compound, symmetry, case, functional, result
Al5YN6, "C2/m, no. 12", -, PET-OMat-S (machine-learned potential), volume per atom 10 Å³/atom
Si6GeCSn4, C2, -, PBEsol, volume per atom 22 Å³/atom
gold (Au), -, "(001) film, thickness of about 12 Å, with substitution of the outermost Au by In", r²SCAN, density of states N(E) averaged over approximately E_F ± 0.2 eV 0.424 states/eV per atom
ordered W0.75Mo0.25Si2, "Immm, no. 71", -, TPSS, density of states N(E) averaged over approximately E_F ± 0.4 eV 0.126 states/eV per atom